Relaxed structures from a DFT study of these cases:
- triisobutylaluminium adsorbed on a full inhibitor layer of aniline (bound by aniline → C6H6N* + ½ H2; 1.9 per nm²) on bare Ru(0001)
- the reaction [C6H6N]* + Al(iBu)3 → iBu* + [C6H6N]Al(iBu)2* (Al(iBu)3 = triisobutylaluminium) at a full inhibitor layer of aniline (bound by aniline → C6H6N* + ½ H2; 1.9 per nm²) on bare Ru(0001)
- the reaction Al(iBu)3 → C12H26Al* + H* (by C-H scission; Al(iBu)3 = triisobutylaluminium) at a full inhibitor layer of aniline (bound by aniline → C6H6N* + ½ H2; 1.9 per nm²) on bare Ru(0001)
- the reaction Al(iBu)3 → Al(iBu)2* + iBu* (Al(iBu)3 = triisobutylaluminium) at a full inhibitor layer of aniline (bound by aniline → C6H6N* + ½ H2; 1.9 per nm²) on bare Ru(0001)
- triisobutylaluminium adsorbed on a full inhibitor layer of aniline (bound by aniline → C6H6N* + ½ H2; 1.9 per nm²), less one molecule per cell, on bare Ru(0001)
- the reaction Al(iBu)3 → Al(iBu)2* + iBu* (Al(iBu)3 = triisobutylaluminium) at a full inhibitor layer of aniline (bound by aniline → C6H6N* + ½ H2; 1.9 per nm²), less one molecule per cell, on bare Ru(0001)

They can include metastable forms and reference structures, such as a clean host or a free molecule. Learned potentials proposed many of the starting structures, and made any amorphous part.

A slab (AlC30H45N3Ru100), relaxed in r2SCAN+rVV10 with the first 50 atoms held:
179
Lattice="13.485 0 0 -6.7425 11.6784 0 0 0 27.5" pbc="T T F"
Ru 0 1.557 6
Ru 2.697 1.557 6
Ru 5.394 1.557 6
Ru 8.091 1.557 6
Ru 10.788 1.557 6
Ru -1.349 3.893 6
Ru 1.348 3.893 6
Ru 4.045 3.893 6
Ru 6.742 3.893 6
Ru 9.439 3.893 6
Ru -2.697 6.229 6
Ru 0 6.229 6
Ru 2.697 6.229 6
Ru 5.394 6.229 6
Ru 8.091 6.229 6
Ru -4.046 8.564 6
Ru -1.349 8.564 6
Ru 1.348 8.564 6
Ru 4.045 8.564 6
Ru 6.742 8.564 6
Ru -5.394 10.9 6
Ru -2.697 10.9 6
Ru 0 10.9 6
Ru 2.697 10.9 6
Ru 5.394 10.9 6
Ru 1.348 0.779 8.126
Ru 4.045 0.779 8.126
Ru 6.742 0.779 8.126
Ru 9.439 0.779 8.126
Ru 12.136 0.779 8.126
Ru 0 3.114 8.126
Ru 2.697 3.114 8.126
Ru 5.394 3.114 8.126
Ru 8.091 3.114 8.126
Ru 10.788 3.114 8.126
Ru -1.349 5.45 8.126
Ru 1.348 5.45 8.126
Ru 4.045 5.45 8.126
Ru 6.742 5.45 8.126
Ru 9.439 5.45 8.126
Ru -2.697 7.786 8.126
Ru 0 7.786 8.126
Ru 2.697 7.786 8.126
Ru 5.394 7.786 8.126
Ru 8.091 7.786 8.126
Ru -4.046 10.121 8.126
Ru -1.349 10.121 8.126
Ru 1.348 10.121 8.126
Ru 4.045 10.121 8.126
Ru 6.742 10.121 8.126
Ru 2.698 1.56 10.242
Ru -1.349 3.892 10.226
Ru 1.35 3.901 10.248
Ru 4.056 3.887 10.247
Ru 9.438 3.897 10.248
Ru 5.397 6.228 10.22
Ru -1.344 8.558 10.24
Ru 4.042 8.569 10.244
Ru 6.75 8.563 10.243
Ru -2.694 10.911 10.228
Ru 5.401 1.547 10.276
Ru -0.001 1.554 10.259
Ru 8.1 1.555 10.267
Ru 10.801 1.554 10.264
Ru 6.745 3.878 10.252
Ru -2.705 6.231 10.26
Ru 0.008 6.215 10.266
Ru 2.699 6.23 10.259
Ru 8.084 6.233 10.273
Ru -4.043 8.563 10.26
Ru 1.353 8.563 10.251
Ru -5.386 10.904 10.253
Ru 0.004 10.912 10.253
Ru 2.704 10.91 10.258
Ru 5.401 10.902 10.258
Ru 12.167 0.724 12.311
Ru 1.359 0.776 12.295
Ru 9.456 0.758 12.322
Ru 0.038 3.089 12.327
Ru 2.71 3.122 12.271
Ru 5.416 3.111 12.301
Ru 8.098 3.101 12.285
Ru 10.777 3.109 12.33
Ru 4.053 5.435 12.317
Ru 6.771 5.414 12.324
Ru 9.443 5.45 12.298
Ru -1.362 5.495 12.331
Ru -2.69 7.787 12.285
Ru 0.028 7.806 12.273
Ru 2.674 7.83 12.296
Ru 5.385 7.834 12.311
Ru -4.04 10.117 12.336
Ru -1.32 10.091 12.3
Ru 1.39 10.079 12.274
Ru 4.045 10.154 12.293
Ru 6.731 10.16 12.282
Ru 4.03 0.83 12.371
Ru 6.787 0.793 12.381
Ru 1.367 5.47 12.359
Ru 8.105 7.793 12.35
C 2.932 0.214 14.446
C -1.165 2.571 14.419
C -2.479 4.653 14.425
C 0.007 4.769 14.446
C 5.488 4.902 14.415
C 4.293 7.043 14.383
C 6.777 7.034 14.431
C 5.531 7.769 14.442
C -2.91 9.603 14.418
C -1.559 10.124 14.442
H 9.301 0.414 14.472
C 4.256 0.767 14.511
C 11.042 3.221 14.464
C 0.059 3.317 14.458
C -1.278 5.436 14.483
N 1.185 5.449 14.496
C 4.247 5.61 14.459
C 6.747 5.588 14.459
N 7.949 7.729 14.485
C -4.037 10.469 14.49
H 0.546 11.234 14.498
C -1.359 11.551 14.463
N 6.676 0.374 14.573
H 3.384 7.587 14.645
H 12.354 1.517 14.703
H 5.487 3.846 14.689
H 10.069 5.135 14.709
H 1.012 6.424 14.746
H -3.053 8.567 14.724
H 2.104 0.855 14.75
H 3.351 5.14 14.85
H 8.695 7.093 14.769
H 4.41 1.755 14.928
H 10.201 2.688 14.885
H 0.948 2.877 14.897
H 7.599 5.075 14.886
H -1.315 6.442 14.894
H 5.551 8.771 14.856
H 1.515 9.378 14.92
H -0.788 9.516 14.905
H -4.974 10.077 14.865
H 3.801 10.193 14.998
H 8.375 3.352 15.514
C 9.417 0.26 15.587
C 3.143 10.501 15.84
H 10.239 0.931 15.86
C 1.996 9.495 15.904
Al 7.645 1.015 16.227
H 6.779 3.442 16.213
H 2.35 8.503 16.201
C 7.767 2.993 16.364
H 1.242 9.804 16.631
H 9.21 5.386 16.858
C 3.973 10.433 17.119
H 4.843 11.092 17.058
H 5.029 2.241 17.168
H 10.43 3.13 17.275
H 4.326 9.416 17.313
H -0.627 10.92 17.32
H 4.05 0.786 17.408
H 7.525 5.572 17.366
C 8.475 5.096 17.619
C 6.713 0.073 17.731
C 8.341 3.573 17.669
C 4.657 1.541 17.921
H 3.375 10.749 17.98
C 9.68 2.945 18.051
H 9.598 1.862 18.18
H 0.741 11.256 18.34
H 7.629 3.338 18.47
H 3.999 2.096 18.595
H 8.817 5.506 18.573
C 5.803 0.873 18.675
H 10.061 3.364 18.986
H 6.4 1.665 19.144
H -2.119 10.875 19.372
C -1.501 11.673 19.794
H -0.697 11.203 20.364
H 4.622 0.568 20.489

A slab (AlC30H45N3Ru100), relaxed in r2SCAN+rVV10 with the first 50 atoms held:
179
Lattice="13.485 0 0 -6.7425 11.6784 0 0 0 27.5" pbc="T T F"
Ru 0 1.557 6
Ru 2.697 1.557 6
Ru 5.394 1.557 6
Ru 8.091 1.557 6
Ru 10.788 1.557 6
Ru -1.349 3.893 6
Ru 1.348 3.893 6
Ru 4.045 3.893 6
Ru 6.742 3.893 6
Ru 9.439 3.893 6
Ru -2.697 6.229 6
Ru 0 6.229 6
Ru 2.697 6.229 6
Ru 5.394 6.229 6
Ru 8.091 6.229 6
Ru -4.046 8.564 6
Ru -1.349 8.564 6
Ru 1.348 8.564 6
Ru 4.045 8.564 6
Ru 6.742 8.564 6
Ru -5.394 10.9 6
Ru -2.697 10.9 6
Ru 0 10.9 6
Ru 2.697 10.9 6
Ru 5.394 10.9 6
Ru 1.348 0.779 8.126
Ru 4.045 0.779 8.126
Ru 6.742 0.779 8.126
Ru 9.439 0.779 8.126
Ru 12.136 0.779 8.126
Ru 0 3.114 8.126
Ru 2.697 3.114 8.126
Ru 5.394 3.114 8.126
Ru 8.091 3.114 8.126
Ru 10.788 3.114 8.126
Ru -1.349 5.45 8.126
Ru 1.348 5.45 8.126
Ru 4.045 5.45 8.126
Ru 6.742 5.45 8.126
Ru 9.439 5.45 8.126
Ru -2.697 7.786 8.126
Ru 0 7.786 8.126
Ru 2.697 7.786 8.126
Ru 5.394 7.786 8.126
Ru 8.091 7.786 8.126
Ru -4.046 10.121 8.126
Ru -1.349 10.121 8.126
Ru 1.348 10.121 8.126
Ru 4.045 10.121 8.126
Ru 6.742 10.121 8.126
Ru 2.697 1.559 10.242
Ru -1.35 3.89 10.226
Ru 1.349 3.9 10.249
Ru 4.055 3.888 10.247
Ru 9.438 3.895 10.25
Ru 5.396 6.228 10.221
Ru -1.345 8.558 10.24
Ru 4.041 8.569 10.244
Ru 6.749 8.563 10.244
Ru -2.694 10.91 10.228
Ru 5.4 1.546 10.277
Ru -0.003 1.553 10.259
Ru 8.099 1.555 10.267
Ru 10.8 1.554 10.264
Ru 6.745 3.878 10.252
Ru -2.706 6.23 10.26
Ru 0.007 6.216 10.265
Ru 2.698 6.23 10.259
Ru 8.083 6.233 10.272
Ru -4.044 8.563 10.259
Ru 1.352 8.563 10.252
Ru -5.386 10.904 10.253
Ru 0.004 10.912 10.254
Ru 2.703 10.91 10.257
Ru 5.401 10.902 10.257
Ru 12.165 0.723 12.311
Ru 1.357 0.776 12.295
Ru 9.455 0.756 12.321
Ru 0.037 3.088 12.325
Ru 2.711 3.121 12.272
Ru 5.416 3.11 12.301
Ru 8.096 3.1 12.286
Ru 10.778 3.108 12.331
Ru 4.052 5.435 12.315
Ru 6.768 5.414 12.32
Ru -1.363 5.493 12.326
Ru 9.441 5.451 12.298
Ru -2.691 7.786 12.286
Ru 0.027 7.805 12.273
Ru 2.675 7.83 12.296
Ru 5.384 7.834 12.313
Ru -4.041 10.117 12.335
Ru -1.321 10.09 12.298
Ru 1.391 10.08 12.275
Ru 4.045 10.154 12.29
Ru 6.73 10.161 12.283
Ru 4.028 0.829 12.372
Ru 6.787 0.793 12.382
Ru 1.366 5.469 12.358
Ru 8.105 7.791 12.35
C 2.931 0.209 14.447
C -1.164 2.555 14.432
C -2.486 4.63 14.423
C 0.001 4.758 14.445
C 5.474 4.908 14.415
C 6.774 7.033 14.43
C 4.289 7.053 14.389
C 5.53 7.773 14.445
C -2.908 9.598 14.414
C -1.557 10.121 14.438
H 9.311 0.387 14.507
C 4.255 0.763 14.51
C 11.041 3.2 14.471
C 0.056 3.306 14.46
C -1.287 5.42 14.477
N 1.177 5.441 14.493
C 4.237 5.62 14.459
C 6.736 5.587 14.455
N 7.949 7.723 14.483
C -4.035 10.463 14.488
H 0.549 11.236 14.499
C -1.358 11.549 14.458
N 6.676 0.374 14.57
H 12.358 1.502 14.716
H 5.467 3.851 14.686
H 10.06 5.11 14.705
H 1 6.415 14.744
H 3.383 7.601 14.655
H -3.049 8.562 14.721
H 2.103 0.848 14.752
H 3.339 5.152 14.845
H 8.692 7.084 14.769
H 4.41 1.749 14.933
H 10.199 2.663 14.884
H 0.952 2.869 14.888
H 7.587 5.07 14.881
H -1.328 6.423 14.893
H 5.556 8.777 14.856
H 1.53 9.378 14.898
H -0.785 9.514 14.901
H -4.972 10.07 14.865
H 3.816 10.181 15.111
H 8.38 3.344 15.518
C 9.399 0.251 15.626
H 10.222 0.92 15.906
C 1.959 9.489 15.907
C 3.11 10.493 15.908
Al 7.624 1.017 16.234
H 6.772 3.45 16.185
H 2.295 8.495 16.217
C 7.753 2.996 16.359
H 1.168 9.796 16.595
H 9.218 5.375 16.862
H 5.05 2.319 17.196
C 3.856 10.427 17.238
H 4.721 11.095 17.238
H 10.394 3.101 17.316
H 7.525 5.59 17.334
H -0.715 10.961 17.29
H 4.016 0.9 17.416
H 4.206 9.413 17.449
C 8.463 5.102 17.61
C 6.655 0.083 17.719
C 8.307 3.581 17.67
C 4.652 1.622 17.939
C 9.629 2.938 18.083
H 3.2 10.732 18.059
H 9.528 1.858 18.223
H 0.661 11.224 18.32
H 7.575 3.363 18.458
H 4.018 2.19 18.624
H 8.793 5.514 18.567
C 5.772 0.896 18.678
H 10.003 3.363 19.018
H 6.399 1.654 19.165
H -2.215 10.932 19.339
C 5.178 0.016 19.778
H -0.781 11.179 20.336
H 4.581 0.597 20.487

A slab (C18H18N3Ru100), relaxed in r2SCAN+rVV10 with the first 50 atoms held:
139
Lattice="13.485 0 0 -6.7425 11.6784 0 0 0 22.5" pbc="T T F"
Ru 0 1.557 6
Ru 2.697 1.557 6
Ru 5.394 1.557 6
Ru 8.091 1.557 6
Ru 10.788 1.557 6
Ru -1.349 3.893 6
Ru 1.348 3.893 6
Ru 4.045 3.893 6
Ru 6.742 3.893 6
Ru 9.439 3.893 6
Ru -2.697 6.229 6
Ru 0 6.229 6
Ru 2.697 6.229 6
Ru 5.394 6.229 6
Ru 8.091 6.229 6
Ru -4.046 8.564 6
Ru -1.349 8.564 6
Ru 1.348 8.564 6
Ru 4.045 8.564 6
Ru 6.742 8.564 6
Ru -5.394 10.9 6
Ru -2.697 10.9 6
Ru 0 10.9 6
Ru 2.697 10.9 6
Ru 5.394 10.9 6
Ru 1.348 0.779 8.126
Ru 4.045 0.779 8.126
Ru 6.742 0.779 8.126
Ru 9.439 0.779 8.126
Ru 12.136 0.779 8.126
Ru 0 3.114 8.126
Ru 2.697 3.114 8.126
Ru 5.394 3.114 8.126
Ru 8.091 3.114 8.126
Ru 10.788 3.114 8.126
Ru -1.349 5.45 8.126
Ru 1.348 5.45 8.126
Ru 4.045 5.45 8.126
Ru 6.742 5.45 8.126
Ru 9.439 5.45 8.126
Ru -2.697 7.786 8.126
Ru 0 7.786 8.126
Ru 2.697 7.786 8.126
Ru 5.394 7.786 8.126
Ru 8.091 7.786 8.126
Ru -4.046 10.121 8.126
Ru -1.349 10.121 8.126
Ru 1.348 10.121 8.126
Ru 4.045 10.121 8.126
Ru 6.742 10.121 8.126
Ru 2.691 1.563 10.238
Ru 8.097 1.554 10.248
Ru -1.35 3.893 10.226
Ru 1.347 3.903 10.249
Ru 6.744 3.884 10.247
Ru 5.398 6.229 10.225
Ru -1.344 8.557 10.242
Ru 4.04 8.566 10.245
Ru 6.747 8.564 10.249
Ru -2.692 10.902 10.226
Ru 5.399 1.548 10.261
Ru -0.005 1.554 10.255
Ru 10.798 1.558 10.257
Ru 4.053 3.894 10.25
Ru 9.439 3.9 10.251
Ru -2.704 6.232 10.26
Ru 0.007 6.219 10.266
Ru 2.699 6.233 10.263
Ru 8.083 6.234 10.275
Ru -4.043 8.565 10.264
Ru 1.351 8.567 10.258
Ru -5.388 10.904 10.255
Ru -0.001 10.908 10.265
Ru 2.701 10.911 10.259
Ru 5.399 10.902 10.259
Ru 12.153 0.723 12.315
Ru 1.346 0.777 12.293
Ru 4.029 0.832 12.321
Ru 9.45 0.756 12.292
Ru 0.036 3.082 12.323
Ru 2.703 3.122 12.268
Ru 5.409 3.113 12.291
Ru 8.112 3.091 12.271
Ru 10.769 3.105 12.345
Ru 4.051 5.439 12.322
Ru 6.778 5.402 12.34
Ru -1.357 5.49 12.329
Ru 9.446 5.455 12.293
Ru -2.677 7.782 12.29
Ru 0.036 7.804 12.28
Ru 2.666 7.839 12.304
Ru 5.39 7.823 12.312
Ru -4.046 10.131 12.318
Ru -1.314 10.086 12.343
Ru 1.398 10.106 12.293
Ru 4.038 10.161 12.298
Ru 6.722 10.157 12.285
Ru 6.778 0.8 12.36
Ru 1.364 5.468 12.361
Ru 8.109 7.792 12.354
C 2.942 0.056 14.414
C 5.438 0.057 14.446
C -1.158 2.516 14.418
C 0.007 4.721 14.447
C 5.551 4.807 14.439
C 4.304 6.924 14.41
C 6.796 6.966 14.444
C 5.53 7.676 14.442
C -2.593 9.598 14.442
C 4.18 0.782 14.453
N 6.594 0.78 14.493
C 11.043 3.157 14.493
C 0.063 3.27 14.454
C -2.483 4.586 14.456
C -1.284 5.378 14.483
N 1.182 5.407 14.498
C 4.293 5.493 14.474
C 6.794 5.517 14.493
N 7.947 7.695 14.491
C -3.841 10.303 14.471
C -1.331 10.283 14.491
H 2.031 0.591 14.689
H 12.375 1.461 14.692
H 5.573 3.748 14.71
H 10.069 5.071 14.743
H 1.002 6.381 14.746
H 3.388 7.449 14.687
H -2.61 8.544 14.722
H 7.372 0.183 14.773
H 8.721 7.089 14.763
H -4.719 9.791 14.849
H 4.198 1.783 14.871
H 10.208 2.609 14.916
H 0.957 2.828 14.88
H 3.403 5.002 14.851
H 7.669 5.016 14.896
H -1.324 6.383 14.894
H 5.532 8.675 14.865
H -0.465 9.775 14.902

A slab (AlC30H45N3Ru100), relaxed in r2SCAN+rVV10 with the first 50 atoms held:
179
Lattice="13.485 0 0 -6.7425 11.6784 0 0 0 27.5" pbc="T T F"
Ru 0 1.557 6
Ru 2.697 1.557 6
Ru 5.394 1.557 6
Ru 8.091 1.557 6
Ru 10.788 1.557 6
Ru -1.349 3.893 6
Ru 1.348 3.893 6
Ru 4.045 3.893 6
Ru 6.742 3.893 6
Ru 9.439 3.893 6
Ru -2.697 6.229 6
Ru 0 6.229 6
Ru 2.697 6.229 6
Ru 5.394 6.229 6
Ru 8.091 6.229 6
Ru -4.046 8.564 6
Ru -1.349 8.564 6
Ru 1.348 8.564 6
Ru 4.045 8.564 6
Ru 6.742 8.564 6
Ru -5.394 10.9 6
Ru -2.697 10.9 6
Ru 0 10.9 6
Ru 2.697 10.9 6
Ru 5.394 10.9 6
Ru 1.348 0.779 8.126
Ru 4.045 0.779 8.126
Ru 6.742 0.779 8.126
Ru 9.439 0.779 8.126
Ru 12.136 0.779 8.126
Ru 0 3.114 8.126
Ru 2.697 3.114 8.126
Ru 5.394 3.114 8.126
Ru 8.091 3.114 8.126
Ru 10.788 3.114 8.126
Ru -1.349 5.45 8.126
Ru 1.348 5.45 8.126
Ru 4.045 5.45 8.126
Ru 6.742 5.45 8.126
Ru 9.439 5.45 8.126
Ru -2.697 7.786 8.126
Ru 0 7.786 8.126
Ru 2.697 7.786 8.126
Ru 5.394 7.786 8.126
Ru 8.091 7.786 8.126
Ru -4.046 10.121 8.126
Ru -1.349 10.121 8.126
Ru 1.348 10.121 8.126
Ru 4.045 10.121 8.126
Ru 6.742 10.121 8.126
Ru 2.685 1.554 10.239
Ru -1.341 3.895 10.233
Ru 1.348 3.902 10.244
Ru 4.046 3.882 10.225
Ru 6.734 3.874 10.232
Ru 9.447 3.897 10.242
Ru 5.39 6.234 10.221
Ru 8.098 6.256 10.247
Ru -1.344 8.553 10.235
Ru -2.699 10.899 10.223
Ru 2.691 10.924 10.247
Ru 8.097 1.55 10.254
Ru 0.002 1.555 10.263
Ru 5.396 1.564 10.27
Ru 10.784 1.557 10.256
Ru -2.692 6.233 10.254
Ru 0.008 6.217 10.26
Ru 2.705 6.239 10.257
Ru -4.043 8.569 10.26
Ru 1.348 8.572 10.253
Ru 4.054 8.57 10.264
Ru 6.742 8.569 10.261
Ru -5.394 10.901 10.262
Ru -0.002 10.913 10.26
Ru 5.396 10.897 10.255
Ru 12.169 0.745 12.28
Ru 1.342 0.767 12.299
Ru 4.027 0.804 12.304
Ru 0.051 3.079 12.349
Ru 2.715 3.112 12.262
Ru 8.118 3.091 12.265
Ru 10.811 3.124 12.319
Ru 6.827 5.405 12.254
Ru 1.394 5.486 12.344
Ru 4.049 5.459 12.319
Ru 9.463 5.473 12.262
Ru -2.676 7.79 12.291
Ru 0.038 7.804 12.27
Ru 2.677 7.825 12.285
Ru -4.068 10.115 12.337
Ru -1.321 10.076 12.32
Ru 1.372 10.104 12.283
Ru 4.044 10.121 12.289
Ru 6.711 10.137 12.313
Ru 6.753 0.793 12.354
Ru 9.463 0.76 12.401
Ru 5.417 3.177 12.354
Ru -1.35 5.504 12.357
Ru 5.39 7.784 12.42
Ru 8.095 7.751 12.359
C 4.063 0.595 14.43
N 6.476 0.662 14.441
C -0.933 2.659 14.44
C 11.255 3.288 14.441
C 5.907 3.941 14.444
C 7.02 4.893 14.391
C 4.375 5.904 14.406
C 6.849 6.315 14.366
N 7.9 7.219 14.403
C -2.581 9.404 14.412
C -3.889 11.487 14.43
C -1.4 11.589 14.408
C 9.953 0.417 14.508
C 0.266 3.419 14.474
C 4.588 4.493 14.455
C -2.29 4.722 14.452
C 0.187 4.865 14.456
C -1.106 5.516 14.507
N 1.349 5.554 14.494
C 5.489 6.882 14.467
C -3.852 10.061 14.487
C -1.352 10.143 14.466
H 3.394 11.014 14.541
H 10.957 0.833 14.592
Al 4.776 9.049 14.632
H 7.264 0.077 14.707
H 1.924 0.296 14.732
H 8.004 4.522 14.67
H 1.158 6.535 14.705
H 8.751 6.747 14.713
H -2.554 8.344 14.683
H -0.862 1.62 14.751
H 3.756 3.884 14.8
H 10.257 5.179 14.761
H 3.435 6.22 14.827
H 4.051 1.575 14.897
H 8.163 2.414 14.945
H 10.433 2.753 14.88
H 1.181 2.989 14.871
H 6.082 2.97 14.903
H -1.14 6.522 14.916
H -4.699 9.493 14.851
H -0.458 9.677 14.871
H 2.483 7.908 14.982
H 7.056 10.131 15.098
H 2.37 9.59 15.273
H 5.479 7.426 15.443
C 2.985 8.718 15.536
H 5.725 11.148 15.538
C 6.11 10.126 15.657
C 9.208 0.735 15.827
C 8.523 2.101 15.928
H 1.695 11.645 15.965
H 9.2 2.863 16.323
H 7.661 2.059 16.596
H 0.775 7.694 16.876
H 8.206 8.705 16.929
C 10.172 0.564 17.006
H 10.973 1.308 16.95
H 2.944 6.297 17.014
H 6.742 7.745 17.05
C 2.795 8.461 17.042
H 3.89 11.255 17.005
H 0.853 9.445 17.125
C 6.419 9.91 17.15
H -5.363 11.243 17.218
H 4.487 7.108 17.315
C 1.309 8.492 17.406
C 7.232 8.647 17.421
C 3.414 7.15 17.514
H -0.159 0.359 17.581
H 3.282 9.276 17.592
H 5.469 9.814 17.693
C -6.326 11.119 17.725
H 9.652 0.702 17.959
H 1.148 8.343 18.477
H 7.402 8.518 18.493
H 3.276 7.02 18.591
H -6.128 11.006 18.794

A slab (AlC30H45N3Ru100), relaxed in r2SCAN+rVV10 with the first 50 atoms held:
179
Lattice="13.485 0 0 -6.7425 11.6784 0 0 0 27.5" pbc="T T F"
Ru 0 1.557 6
Ru 2.697 1.557 6
Ru 5.394 1.557 6
Ru 8.091 1.557 6
Ru 10.788 1.557 6
Ru -1.349 3.893 6
Ru 1.348 3.893 6
Ru 4.045 3.893 6
Ru 6.742 3.893 6
Ru 9.439 3.893 6
Ru -2.697 6.229 6
Ru 0 6.229 6
Ru 2.697 6.229 6
Ru 5.394 6.229 6
Ru 8.091 6.229 6
Ru -4.046 8.564 6
Ru -1.349 8.564 6
Ru 1.348 8.564 6
Ru 4.045 8.564 6
Ru 6.742 8.564 6
Ru -5.394 10.9 6
Ru -2.697 10.9 6
Ru 0 10.9 6
Ru 2.697 10.9 6
Ru 5.394 10.9 6
Ru 1.348 0.779 8.126
Ru 4.045 0.779 8.126
Ru 6.742 0.779 8.126
Ru 9.439 0.779 8.126
Ru 12.136 0.779 8.126
Ru 0 3.114 8.126
Ru 2.697 3.114 8.126
Ru 5.394 3.114 8.126
Ru 8.091 3.114 8.126
Ru 10.788 3.114 8.126
Ru -1.349 5.45 8.126
Ru 1.348 5.45 8.126
Ru 4.045 5.45 8.126
Ru 6.742 5.45 8.126
Ru 9.439 5.45 8.126
Ru -2.697 7.786 8.126
Ru 0 7.786 8.126
Ru 2.697 7.786 8.126
Ru 5.394 7.786 8.126
Ru 8.091 7.786 8.126
Ru -4.046 10.121 8.126
Ru -1.349 10.121 8.126
Ru 1.348 10.121 8.126
Ru 4.045 10.121 8.126
Ru 6.742 10.121 8.126
Ru 2.686 1.552 10.239
Ru -1.342 3.896 10.241
Ru 1.348 3.9 10.245
Ru 4.038 3.885 10.221
Ru 6.746 3.856 10.203
Ru 5.371 6.242 10.208
Ru 8.111 6.251 10.215
Ru -4.038 8.574 10.249
Ru -1.342 8.555 10.234
Ru -2.697 10.898 10.222
Ru 0.003 1.554 10.265
Ru 5.394 1.554 10.259
Ru 8.096 1.552 10.256
Ru 10.781 1.567 10.261
Ru 9.454 3.908 10.272
Ru -2.693 6.219 10.268
Ru 0.005 6.215 10.261
Ru 2.704 6.241 10.26
Ru 1.356 8.573 10.252
Ru 4.057 8.573 10.279
Ru 6.735 8.581 10.257
Ru -5.399 10.904 10.257
Ru 0.001 10.91 10.26
Ru 2.696 10.925 10.262
Ru 5.396 10.894 10.265
Ru 6.77 5.43 12.18
Ru 1.345 0.759 12.294
Ru 4.033 0.795 12.302
Ru 12.172 0.767 12.278
Ru 2.716 3.106 12.265
Ru 5.414 3.148 12.321
Ru 8.114 3.099 12.287
Ru 10.816 3.133 12.334
Ru 1.394 5.486 12.347
Ru 4.054 5.451 12.32
Ru 9.391 5.545 12.345
Ru -2.662 7.806 12.286
Ru 0.053 7.802 12.266
Ru 2.684 7.817 12.295
Ru 8.096 7.762 12.303
Ru -4.07 10.119 12.333
Ru -1.314 10.067 12.329
Ru 1.371 10.094 12.285
Ru 4.033 10.125 12.342
Ru 6.725 10.128 12.318
Ru 6.756 0.786 12.35
Ru 9.472 0.764 12.387
Ru 0.052 3.075 12.36
Ru -1.342 5.503 12.351
Ru 5.436 7.755 12.445
N 8.283 6.578 14.047
C 7.017 5.921 14.221
C 7.002 4.491 14.252
H 3.626 10.82 14.338
C 10.111 0.239 14.393
C 4.092 0.551 14.429
N 6.509 0.64 14.442
C 5.805 3.684 14.414
H 7.975 4.009 14.421
C 4.521 5.82 14.411
C 5.74 6.682 14.434
C -2.499 9.353 14.394
C -3.845 11.421 14.44
C -1.361 11.559 14.412
H 11.098 0.693 14.531
C -0.872 2.636 14.453
C 11.301 3.241 14.468
C 0.31 3.421 14.482
C 4.566 4.399 14.456
C -2.27 4.666 14.51
C 0.209 4.864 14.461
C -1.102 5.484 14.514
N 1.361 5.571 14.5
C -3.781 9.997 14.47
C -1.289 10.116 14.475
H 7.299 0.059 14.709
H 1.158 6.551 14.704
H -2.456 8.295 14.669
Al 4.96 8.881 14.66
H 1.964 0.211 14.755
H -0.774 1.599 14.763
H 3.667 3.894 14.8
H 10.273 5.11 14.81
H 3.626 6.243 14.836
H -4.616 9.427 14.85
H 4.06 1.526 14.902
H 5.912 2.714 14.893
H 10.484 2.676 14.883
H 1.239 3.006 14.862
H -1.151 6.491 14.92
H 8.679 6.986 14.895
H -0.383 9.664 14.868
H 8.256 2.14 15.098
H 2.638 7.812 15.059
H 7.212 10.072 15.06
H 5.823 7.223 15.409
H 2.667 9.46 15.496
C 3.229 8.53 15.649
H 5.861 10.991 15.602
C 9.361 0.381 15.744
C 6.297 9.984 15.659
H 1.839 11.286 15.766
C 8.691 1.734 16.009
H 9.405 2.449 16.425
H 7.887 1.622 16.739
H 8.497 8.579 16.793
H 4.005 10.775 16.846
C 10.296 0.082 16.919
H 7.051 7.565 16.92
H 11.101 0.823 16.95
H 3.062 6.001 16.969
H 1.015 7.559 17.018
C 3.092 8.164 17.139
C 6.68 9.717 17.127
H 4.681 6.666 17.215
H -5.138 11.098 17.192
C 7.536 8.464 17.307
H 1.235 9.276 17.389
C 3.628 6.779 17.489
C 1.63 8.274 17.579
H 0.06 0.146 17.652
H 3.662 8.894 17.727
H 5.758 9.566 17.703
C -6.076 10.919 17.728
H 9.751 0.143 17.866
H 7.755 8.288 18.362
H 3.544 6.593 18.562
H 1.505 8.055 18.643
H -5.832 10.762 18.783
